## Co3 Cu8 Ni1 (P3̄m1, trigonal)
BEEF-vdW results
E_form: 0.1 eV/atom